We ran PET-OMat-S (machine-learned potential) on Al1 Bi4 In3 in P-4m2 and found that its lowest ω_opt(Γ) (< 0 if imaginary) is 20.86 1/cm, its isotropic average of the lattice thermal conductivity tensor at 300 K is 5.048 W/m-K, its basal-plane (⊥ c) lattice thermal conductivity at T = 300 K is 5.273 W/m-K, its c-axis κ_lat at 300 K is 4.597 W/m-K and its mean κ_lat of the monoisotopic crystal at T = 300 K is 5.049 W/m-K.

When InMoO4F in C2/m (-1.5% uniaxial strain along [001]) is calculated with GGA-PBEsol (remark: without LO-TO splitting), the highest optical phonon frequency at Γ is 977 1/cm.

When H6 Mg1 Na1 Rh1 in F-43m is calculated with r2SCAN+SOC, the electron effective mass is 0.49 m_e.

When Ba1 Ga2 O4 in P21 is calculated with r²SCAN, the density is 5.121 g/cc, the average nearest-neighbor distance ⟨dNN⟩ is 1.956 Å, the unit-cell edge length a is 5.387 Å, the unit cell dimension b is 9.259 Å, the cell length c is 8.869 Å and the interaxial angle β in the conventional cell is 92.27 °.

When N1 Ni2 Si2 Sr1 in I4/mmm (uniaxial strain ε = +3% along [100]) is calculated with r²SCAN, the cell length c is 11.73 Å, the density is 5.203 g/cc, the average nearest-neighbor distance ⟨dNN⟩ is 2.073 Å, the minimum first-shell coordination distance d_min of N is 1.726 Å, the longest center-to-vertex distance in the N coordination polyhedron is 1.726 Å and the average strain perpendicular to the loading direction is -0.821 %.

We ran PET-OMat-S (machine-learned potential) on ZnNiP in P4/nmm and found that its elastic stiffness c44 is 57.08 GPa, its ν_VRH is 0.323, its polycrystalline longitudinal sound velocity is 5.361 km/s, its S-wave velocity of the polycrystalline material is 2.739 km/s and its θD^el is 384.7 K.

When Al1 As1 O4 in P21 is calculated with r²SCAN, the lowest ω_opt(Γ) (< 0 if imaginary) is 14.15 1/cm.

We ran MVS on L12 CrPd3 (remark: not the ground state) and found that its magnetic moment per atom is 0.8 μB per atom.

When S2 Sn1 Te2 Zr1 in P3m1 is calculated with DFT-LDA, the average volume per atom is 25 Å³/atom.

When Ir1 Ni3 Y2 in R-3m is calculated with revTPSS, the near-Fermi-level density of states (DOS, window half-width ≈ 0.2 eV) is 0.903 states/eV per atom.

When Bi1 Na1 O6 Sc2 in R3 (P = 4 GPa) is calculated with SevenNet-0 (machine-learned potential) (remark: without LO-TO splitting), the highest optical phonon frequency at Γ is 628 1/cm.

When Au1 Fe4 Zr1 in F-43m ((001)-plane biaxial strain: -1%) is calculated with EAM (force field), the elastic strain energy is 2.555 meV per atom and the mean in-plane stress (negative in compression) is -3.072 GPa.

We ran GGA-PBEsol on Ge3 La4 Sn1 in Cm and found that its lowest ω_opt(Γ) (< 0 if imaginary) is 60.07 1/cm.

We ran mBJ on B2 Ga1 Lu1 O6 in R-3 and found that its theoretical Eg is 7.0 eV.

We ran r²SCAN on Al2BiSbTe4 in P2/m and found that its lowest ω_opt(Γ) (< 0 if imaginary) is -46.52 1/cm.

We ran r²SCAN on Fr1 Nb1 S4 Tl2 in I-42m (uniaxial strain ε = +1.6% along [110]) and found that its unit-cell edge length a is 7.788 Å, its cell length c is 8.617 Å, its density is 5.423 g/cc, its average nearest-neighbor distance ⟨dNN⟩ is 2.657 Å, its minimum first-shell coordination distance d_min of Tl is 3.125 Å and its longest center-to-vertex distance in the Tl coordination polyhedron is 3.163 Å.

We ran optB88-vdW on Ca4 Cd1 Te5 in I4/mmm and found that its harmonic mean of the directional hole effective masses is 0.399 m_e.

When LuCuO2 in R-3m is calculated with GGA-PBEsol (remark: without LO-TO splitting), the highest optical phonon frequency at Γ is 684 1/cm.

When In4 S1 Se3 in Pm is calculated with HSE06+D3(BJ), the harmonic mean of the directional hole effective masses is 0.264 m_e, the Voigt–Reuss–Hill shear modulus is 17.59 GPa, the E_VRH is 44.87 GPa, the highest Gamma-point phonon wavenumber of the calculated cell is 291.1 1/cm, the ΔE_mix vs. R-3m InS and R-3m InSe is 3.193 meV per atom and the ν_VRH is 0.275.

When Ca1 Co2 Si1 Sn1 in I4mm is calculated with r2SCAN+rVV10, the enthalpy of formation is -0.3 eV/atom.

We ran GGA-PBEsol on Ir1 P1 Se1 in Pmn21 and found that its enthalpy of formation is -0.7 eV/atom.

When InScB2N4 in I-42m is calculated with GGA-PBEsol, the static dielectric constant κ is 16.

When Al4 In1 P3 Sb2 in Cm is calculated with r²SCAN, the density is 3.756 g/cc, the average nearest-neighbor distance ⟨dNN⟩ is 2.445 Å, the unit-cell edge length a is 13.69 Å, the unit cell dimension b is 4.126 Å, the cell length c is 10.04 Å and the interaxial angle β in the conventional cell is 119.3 °.

We ran r2SCAN+D3(BJ) on B1 F1 Se1 in P3m1 and found that its enthalpy of formation is -1.4 eV/atom.

When Al3 Cu2 Hf1 Ni1 Ti2 in Amm2 is calculated with HSE, the near-Fermi-level density of states (DOS, window half-width ≈ 0.2 eV) is 0.330 states/eV per atom.

When C1 Cu1 N1 Se1 in R3m is calculated with r²SCAN, the harmonic mean of the directional hole effective masses is 0.532 m_e, the Voigt–Reuss–Hill shear modulus is 13.87 GPa, the E_VRH is 37.73 GPa, the elastic stiffness c11 is 49.87 GPa and the elastic stiffness c12 is 29.29 GPa.

We ran GGA-PBEsol on PtRh2Ga in Cmmm and found that its enthalpy of formation is -0.4 eV/atom.

When Ge1 Li1 Ru1 Ta1 in F-43m (with the lattice vectors of LiTaRuSn) is calculated with rMS-RPBEl, the theoretical Eg is 0.8 eV.

When Cu2 Sr1 Te2 in I4/mmm (uniaxial strain ε = +1.2% along [100]) is calculated with HSE, the average volume per atom is 25 Å³/atom.

We ran PET-OMat-S (machine-learned potential) on VCo3Al2 in P4/mmm (+2.4% uniaxial strain along [001], other dimensions held) and found that its elastic strain energy is 5.156 meV per atom and its uniaxial stress (tension positive) is 5.590 GPa.

When GaAl2As3 in Imm2 (at 4 GPa) is calculated with r²SCAN, the average volume per atom is 22 Å³/atom.

We ran rVV10 on Br1 Cu1 I3 Zn1 in P1 and found that its density is 4.924 g/cc, its average nearest-neighbor distance ⟨dNN⟩ is 2.548 Å, its unit-cell edge length a is 5.498 Å, its unit cell dimension b is 6.490 Å, its cell length c is 6.915 Å and its mean distance d_avg of the 4 nearest atoms from the Cu site is 2.588 Å.